Relaxed structures from a DFT study of Ru substituting for Ni at the Σ5 (310)[001] symmetric tilt grain boundary in fluorite NiSi2

They can include metastable forms and reference structures, such as a clean host or a free molecule. Learned potentials proposed many of the starting structures, and made any amorphous part.

A slab (56 Ni and 112 Si atoms), relaxed in r2SCAN with the first 26 atoms held:
168
Lattice="5.3861 8.5162 0 -5.3861 8.5162 0 0 0 37.64" pbc="T T F"
Ni -0.23 6.217 18.13
Ni -0.23 14.733 18.13
Si -4.056 10.479 18.212
Si 1.33 10.479 18.212
Si -1.439 10.577 18.234
Si 3.947 10.577 18.234
Si -1.525 4.531 19.101
Si -1.525 13.046 19.101
Si 1.354 4.805 19.171
Ni -2.628 8.946 19.198
Ni 2.758 8.946 19.198
Si 1.354 13.321 19.171
Ni -4.043 7.02 19.839
Si -1.496 6.996 19.829
Ni 1.343 7.019 19.839
Si 3.89 6.996 19.829
Si 0.082 2.97 19.974
Si 0.082 11.487 19.974
Ni -2.606 5.163 21.07
Ni 2.78 5.162 21.07
Si -3.947 8.991 21.174
Si 1.439 8.991 21.174
Si -1.452 9.127 21.224
Si 3.934 9.127 21.224
Ni 0.034 2.175 22.011
Ni 0.034 10.691 22.011
Si 2.485 4.133 6.584
Si 2.521 12.771 6.74
Si 2.095 10.451 7.322
Ni 2.404 8.116 7.433
Si 0.673 2.955 7.464
Si -0.918 11.757 7.567
Si -0.925 4.653 8.013
Si 1.721 5.845 8.053
Ni -0.042 9.683 8.124
Si 0.746 13.398 8.116
Ni -0.178 0.984 8.203
Si -4.084 7.889 8.845
Si -1.57 7.974 8.788
Si 3.924 7.841 8.991
Ni -2.852 12.241 8.999
Si 1.068 8.008 9.105
Ni 2.579 12.001 9.061
Si 1.189 1.957 9.72
Ni -0.155 6.177 9.653
Si -1.478 10.5 9.713
Si 3.908 10.341 9.836
Ni -0.027 14.738 9.822
Si 1.207 10.435 9.873
Si -1.448 4.472 10.576
Si 1.196 4.521 10.615
Si 1.227 12.984 10.612
Si -1.458 13.061 10.583
Ni -2.809 8.856 10.679
Ni 2.519 8.687 10.782
Si -1.481 7.084 11.348
Si 3.943 7.018 11.449
Si -4.137 7.119 11.442
Ni -0.126 2.781 11.528
Si 1.156 6.989 11.47
Ni -0.138 11.309 11.529
Ni -2.797 5.397 12.298
Si -4.156 9.631 12.345
Si -1.485 9.642 12.344
Si 3.901 9.621 12.345
Ni 2.553 5.37 12.352
Si 1.195 9.618 12.386
Si -1.478 3.682 13.148
Ni -0.176 7.898 13.147
Si -1.492 12.184 13.146
Si 1.238 12.209 13.141
Si 1.226 3.657 13.159
Ni -0.131 16.447 13.171
Si -1.505 6.239 14.021
Si 1.212 6.251 14.026
Si 3.884 6.258 14.018
Ni 2.568 10.517 14.039
Si 1.226 14.768 13.993
Ni -2.813 10.493 14.058
Ni -0.13 4.536 14.816
Si 1.195 8.8 14.849
Ni -0.128 13.064 14.795
Si -4.18 8.803 14.871
Si -1.476 8.788 14.872
Si 3.922 8.809 14.876
Si -1.456 2.856 15.704
Si 1.213 2.86 15.704
Ni -2.866 7.128 15.725
Ni 2.525 7.149 15.726
Si -1.45 11.378 15.696
Si 1.207 11.384 15.7
Si -1.502 5.406 16.487
Si 1.188 5.412 16.524
Ni -0.097 9.664 16.537
Si -1.499 13.931 16.479
Si 1.182 13.922 16.521
Ni -0.096 1.152 16.552
Ni -2.826 12.26 17.332
Ni 2.553 12.254 17.336
Si -1.474 7.995 17.388
Si 3.911 7.997 17.392
Si -4.137 7.939 17.597
Si 1.251 7.942 17.604
Si -4.002 6.659 22.082
Si 1.383 6.657 22.082
Si -1.304 6.676 22.177
Si 4.082 6.676 22.177
Si -1.335 3.989 22.72
Si 1.427 3.997 22.709
Si -1.335 12.508 22.709
Si 1.428 12.509 22.721
Ni -2.646 8.31 23.072
Ni 2.74 8.309 23.071
Ni 0.049 5.704 23.702
Si -4.004 10.025 23.747
Si 1.384 10.023 23.747
Ni 0.05 14.219 23.701
Si -1.296 10.028 23.769
Si 4.088 10.028 23.77
Si -4.015 7.402 24.638
Si 1.371 7.403 24.64
Ni -2.652 11.723 24.561
Ni 2.735 11.712 24.587
Si -1.278 7.416 24.667
Si 4.108 7.416 24.668
Ni 0.054 0.628 25.437
Si 1.378 4.85 25.398
Si -1.292 4.858 25.393
Ni 0.053 9.145 25.437
Si -1.288 13.368 25.391
Si 1.384 13.372 25.397
Si -1.317 2.298 26.308
Si 1.406 2.322 26.283
Ni -2.65 6.53 26.29
Ni 2.736 6.514 26.284
Si -1.313 10.838 26.282
Si 1.409 10.815 26.308
Ni 0.039 3.986 27.082
Si -3.96 8.287 27.101
Si -1.332 8.287 27.102
Si 1.418 8.264 27.101
Si 4.061 8.265 27.102
Ni 0.046 12.504 27.08
Ni -2.643 9.975 27.932
Si -1.298 5.659 27.974
Si 1.376 5.665 27.971
Ni 2.741 9.914 27.966
Si -1.287 14.183 27.972
Si 1.386 14.176 27.973
Ni 0.032 7.393 28.609
Ni 0.057 15.911 28.609
Si -1.336 3.17 28.874
Si 1.422 3.185 28.928
Si -1.33 11.703 28.931
Si 1.424 11.686 28.87
Ni -2.651 4.908 29.63
Ni 2.737 4.971 29.64
Si -3.991 9.017 29.692
Si -1.303 9.017 29.698
Si 1.462 8.913 29.854
Si 4.012 8.916 29.86
Ni -0.003 2.109 30.27
Ni 0.097 10.625 30.27
Si -1.135 6.491 30.448
Si 1.221 15.007 30.449
Si 1.279 6.562 30.461
Si -1.192 15.08 30.46
Ni -2.65 7.967 31.131

A slab (55 Ni, 1 Ru and 112 Si atoms), relaxed in r2SCAN with the first 26 atoms held:
168
Lattice="5.3861 8.5162 0 -5.3861 8.5162 0 0 0 37.64" pbc="T T F"
Ni -0.23 6.217 18.13
Ni -0.23 14.733 18.13
Si -4.056 10.479 18.212
Si 1.33 10.479 18.212
Si -1.439 10.577 18.234
Si 3.947 10.577 18.234
Si -1.525 4.531 19.101
Si -1.525 13.046 19.101
Si 1.354 4.805 19.171
Ni -2.628 8.946 19.198
Ni 2.758 8.946 19.198
Si 1.354 13.321 19.171
Ni -4.043 7.02 19.839
Si -1.496 6.996 19.829
Ni 1.343 7.019 19.839
Si 3.89 6.996 19.829
Si 0.082 2.97 19.974
Si 0.082 11.487 19.974
Ni -2.606 5.163 21.07
Ni 2.78 5.162 21.07
Si -3.947 8.991 21.174
Si 1.439 8.991 21.174
Si -1.452 9.127 21.224
Si 3.934 9.127 21.224
Ni 0.034 2.175 22.011
Ni 0.034 10.691 22.011
Si 2.554 4.208 6.508
Si 2.555 12.724 6.508
Si 1.26 2.429 7.276
Si 1.259 10.947 7.277
Si -0.974 3.218 7.65
Si -0.974 11.737 7.651
Si 0.849 4.912 8.06
Si 0.85 13.43 8.06
Ni -0.115 0.994 8.221
Ni -0.115 9.51 8.221
Si -4.033 7.877 8.91
Si -1.598 7.87 8.908
Si 1.353 7.878 8.912
Si 3.788 7.87 8.908
Ni -2.833 12.037 9.003
Ni 2.553 12.038 9.004
Ni -0.075 6.218 9.739
Ni -0.075 14.734 9.739
Si -4.157 10.373 9.834
Si -1.477 10.364 9.805
Si 1.229 10.373 9.834
Si 3.909 10.365 9.805
Si -1.467 4.524 10.548
Si -1.467 13.04 10.548
Si 1.225 4.482 10.594
Si 1.225 12.998 10.595
Ni -2.823 8.767 10.791
Ni 2.563 8.768 10.792
Si -4.187 7.05 11.441
Si -1.448 7.042 11.4
Si 1.199 7.05 11.441
Si 3.938 7.042 11.4
Ni -0.121 2.786 11.505
Ni -0.122 11.302 11.505
Ni -2.82 5.378 12.317
Ni 2.567 5.378 12.317
Si -4.18 9.617 12.386
Si -1.467 9.633 12.374
Si 1.206 9.617 12.386
Si 3.919 9.633 12.374
Si -1.484 3.671 13.128
Si 1.234 3.669 13.149
Si -1.483 12.187 13.128
Si 1.234 12.185 13.149
Ni -0.151 7.903 13.173
Ni -0.151 16.419 13.174
Si -1.509 6.242 14.02
Si 1.222 6.241 14.003
Si 3.877 6.242 14.02
Si 1.222 14.757 14.003
Ni -2.815 10.506 14.057
Ni 2.571 10.506 14.057
Ni -0.133 4.533 14.8
Ni -0.133 13.049 14.8
Si -4.182 8.795 14.866
Si -1.473 8.792 14.881
Si 1.204 8.795 14.866
Si 3.913 8.793 14.881
Si -1.454 2.858 15.702
Si 1.209 2.863 15.707
Ni -2.866 7.132 15.728
Ni 2.52 7.132 15.728
Si -1.454 11.374 15.702
Si 1.209 11.379 15.707
Ni -0.098 1.147 16.544
Si -1.499 5.408 16.482
Si 1.181 5.404 16.519
Ni -0.098 9.664 16.545
Si -1.499 13.924 16.483
Si 1.181 13.921 16.519
Ni -2.83 12.258 17.336
Ni 2.556 12.258 17.336
Si -1.476 7.993 17.391
Si 3.911 7.993 17.391
Si -4.136 7.938 17.601
Si 1.25 7.938 17.601
Si -4.002 6.658 22.082
Si 1.382 6.657 22.084
Si -1.305 6.677 22.177
Si 4.084 6.676 22.177
Si -1.335 3.994 22.699
Si 1.429 3.995 22.718
Si -1.334 12.507 22.717
Si 1.429 12.516 22.698
Ni -2.646 8.307 23.077
Ni 2.74 8.311 23.072
Ni 0.045 5.702 23.704
Si -4 10.023 23.75
Si 1.38 10.02 23.746
Ni 0.056 14.219 23.703
Si -1.298 10.026 23.774
Si 4.093 10.025 23.767
Ni 2.734 11.728 24.534
Si -4.01 7.401 24.65
Si 1.366 7.403 24.632
Ni -2.649 11.719 24.581
Si -1.283 7.413 24.677
Si 4.114 7.416 24.659
Ni 0.058 0.623 25.446
Si -1.296 4.854 25.392
Si 1.38 4.855 25.398
Ni 0.048 9.138 25.448
Si -1.285 13.375 25.393
Si 1.387 13.368 25.396
Si -1.313 2.328 26.252
Si 1.409 2.307 26.303
Ni -2.65 6.515 26.308
Ni 2.738 6.531 26.27
Si -1.314 10.823 26.304
Si 1.406 10.845 26.253
Ni 0.033 3.99 27.084
Si -3.975 8.256 27.123
Si -1.318 8.255 27.126
Si 1.438 8.286 27.099
Si 4.044 8.287 27.099
Ni 0.056 12.507 27.085
Ni 2.743 10 27.899
Si -1.286 5.679 28.005
Si 1.397 5.658 27.958
Ni -2.644 9.917 27.953
Si -1.307 14.174 27.96
Si 1.376 14.194 28.006
Ni 0.096 7.399 28.641
Ni -0.005 15.917 28.642
Si 1.415 3.139 28.87
Si -1.335 3.188 28.913
Si -1.322 11.657 28.877
Si 1.427 11.702 28.911
Ni 2.737 4.857 29.587
Ni -2.649 4.946 29.683
Si 1.415 9.067 29.665
Si 4.065 9.07 29.669
Si -4.003 8.984 29.758
Si -1.291 8.983 29.761
Ni 0.049 2.17 30.32
Ni 0.046 10.681 30.32
Si -1.002 6.46 30.484
Si 1.399 6.522 30.462
Si 4.077 6.519 30.463
Si 1.092 14.977 30.484
Ni -2.648 7.787 31.083
Ru 2.74 8.203 31.34

A slab (55 Ni, 1 Ru and 112 Si atoms), relaxed in r2SCAN with the first 26 atoms held:
168
Lattice="5.3861 8.5162 0 -5.3861 8.5162 0 0 0 37.64" pbc="T T F"
Ni -0.23 6.217 18.13
Ni -0.23 14.733 18.13
Si -4.056 10.479 18.212
Si 1.33 10.479 18.212
Si -1.439 10.577 18.234
Si 3.947 10.577 18.234
Si -1.525 4.531 19.101
Si -1.525 13.046 19.101
Si 1.354 4.805 19.171
Ni -2.628 8.946 19.198
Ni 2.758 8.946 19.198
Si 1.354 13.321 19.171
Ni -4.043 7.02 19.839
Si -1.496 6.996 19.829
Ni 1.343 7.019 19.839
Si 3.89 6.996 19.829
Si 0.082 2.97 19.974
Si 0.082 11.487 19.974
Ni -2.606 5.163 21.07
Ni 2.78 5.162 21.07
Si -3.947 8.991 21.174
Si 1.439 8.991 21.174
Si -1.452 9.127 21.224
Si 3.934 9.127 21.224
Ni 0.034 2.175 22.011
Ni 0.034 10.691 22.011
Si 2.465 4.574 6.542
Si 2.493 12.639 6.491
Si 1.31 2.521 7.184
Si 0.735 11.403 7.415
Si -0.991 3.24 7.571
Si -0.898 13.167 7.899
Si 0.678 4.966 8.022
Ni -0.105 1.051 8.138
Si 1.417 14 8.123
Ni -0.139 9.484 8.251
Si -4.038 7.909 8.795
Si 3.801 7.916 8.846
Si -1.58 7.881 8.935
Si 1.347 7.893 8.904
Ru -2.784 12.087 8.963
Ni 2.527 12.143 8.99
Si 3.914 10.423 9.741
Ni -0.141 14.719 9.699
Ni -0.098 6.24 9.764
Si -1.473 10.325 9.848
Si -4.189 10.394 9.828
Si 1.213 10.42 9.768
Si -1.469 4.537 10.564
Si 1.206 4.501 10.604
Si -1.411 13 10.636
Si 1.198 13.015 10.618
Ni 2.577 8.813 10.747
Ni -2.892 8.698 10.758
Si -1.471 7.03 11.425
Si 1.213 7.075 11.424
Si 3.919 7.067 11.382
Ni -0.165 2.802 11.512
Si -4.232 7.021 11.451
Ni -0.084 11.274 11.54
Ni -2.846 5.362 12.334
Ni 2.578 5.399 12.324
Si -1.491 9.607 12.326
Si -4.207 9.618 12.352
Si 1.239 9.614 12.39
Si 3.899 9.643 12.374
Si -1.502 3.663 13.147
Si 1.227 3.685 13.12
Si -1.478 12.188 13.136
Ni -0.148 7.91 13.161
Si 1.239 12.161 13.181
Ni -0.173 16.421 13.169
Si -1.511 6.243 14.008
Si 1.221 6.249 14.008
Si 3.874 6.244 14.034
Ni -2.822 10.505 14.019
Si 1.208 14.763 14.011
Ni 2.578 10.49 14.094
Ni -0.132 4.538 14.792
Si -4.186 8.797 14.849
Ni -0.138 13.05 14.812
Si -1.473 8.8 14.868
Si 1.195 8.79 14.869
Si 3.914 8.785 14.891
Si -1.445 2.858 15.709
Si 1.211 2.861 15.689
Ni -2.862 7.138 15.721
Ni 2.515 7.132 15.74
Si -1.465 11.367 15.694
Si 1.206 11.379 15.717
Ni -0.086 1.145 16.545
Si -1.499 5.41 16.478
Si 1.177 5.403 16.519
Ni -0.106 9.665 16.546
Si -1.505 13.923 16.488
Si 1.184 13.925 16.521
Ni -2.834 12.252 17.331
Ni 2.559 12.261 17.338
Si -1.479 7.993 17.389
Si 3.913 7.995 17.392
Si -4.133 7.939 17.602
Si 1.246 7.94 17.602
Si -4.003 6.657 22.083
Si 1.383 6.657 22.083
Si -1.303 6.674 22.177
Si 4.084 6.674 22.177
Si -1.335 3.992 22.71
Si 1.429 3.997 22.71
Si -1.335 12.508 22.71
Si 1.429 12.513 22.71
Ni -2.645 8.307 23.074
Ni 2.741 8.307 23.074
Ni 0.05 5.703 23.705
Si -4.002 10.021 23.745
Si 1.383 10.021 23.746
Ni 0.05 14.219 23.705
Si -1.295 10.025 23.769
Si 4.091 10.024 23.768
Si -4.013 7.399 24.64
Si 1.373 7.4 24.641
Ni -2.651 11.719 24.561
Ni 2.735 11.719 24.561
Si -1.278 7.413 24.668
Si 4.108 7.413 24.669
Ni 0.055 0.622 25.442
Si 1.382 4.85 25.398
Si -1.289 4.851 25.393
Ni 0.054 9.139 25.443
Si -1.289 13.368 25.393
Si 1.382 13.365 25.398
Si -1.313 2.313 26.279
Si 1.408 2.314 26.28
Ni -2.649 6.515 26.29
Ni 2.737 6.516 26.29
Si -1.313 10.83 26.28
Si 1.408 10.83 26.28
Ni 0.044 3.988 27.087
Si -3.962 8.264 27.103
Si -1.328 8.264 27.104
Si 1.424 8.264 27.103
Si 4.058 8.265 27.104
Ni 0.044 12.504 27.087
Ni -2.642 9.94 27.924
Ni 2.744 9.94 27.924
Si -1.293 5.669 27.983
Si 1.383 5.668 27.983
Si -1.293 14.185 27.983
Si 1.383 14.184 27.983
Ni 0.045 7.409 28.638
Ni 0.045 15.925 28.638
Si -1.333 3.155 28.885
Si 1.426 3.152 28.878
Si -1.333 11.67 28.885
Si 1.426 11.668 28.879
Ni -2.649 4.889 29.619
Ni 2.737 4.889 29.619
Si -3.996 9.032 29.715
Si -1.296 9.033 29.721
Si 1.39 9.032 29.714
Si 4.091 9.034 29.721
Ni 0.049 2.18 30.316
Ni 0.049 10.697 30.316
Si -1.156 6.487 30.468
Si 1.247 6.485 30.469
Si -1.156 15.003 30.468
Si 1.247 15.001 30.469
Ni -2.648 7.995 31.14
Ni 2.738 7.996 31.14
